DFT results

## amorphous SiO2 film surface with an areal OH density of 4.1/nm², reaction O-[C4H12NSi]* + HfI4 → O-HfI3* + [C4H12NSi]I at a full inhibitor layer of bis(dimethylamino)dimethylsilane (bound by SiMe2(NMe2)2 + H* → SiC4H12N* + C2H7N; 2.1 per nm²), less one molecule per cell,, 1.45 nm² cell, gas at 10 Pa
transition-state theory on r2SCAN+rVV10 results
remark: not checked against measurements; one patch of a glass that a learned potential made; the reference layer relaxed to a lower form; the slab has a lower form; with estimated vibrations
log10(ν / s⁻¹) of the reaction out of the adsorbed state at 250 °C: 13.1
common logarithm of the forward reaction rate coefficient (per second, from the adsorbed state) at 250 °C: -4.1